Simulation summary

Calculations on a 2D form of YCI [C2/m, no. 12] (1 layer) with LDA yield a density of states within about 0.2 eV of the Fermi energy of 0.278 states/eV per atom. With PBEsol, we obtain for Ag3ClF2 [I4/mmm, no. 139] a formation energy per atom of -0.71 eV/atom.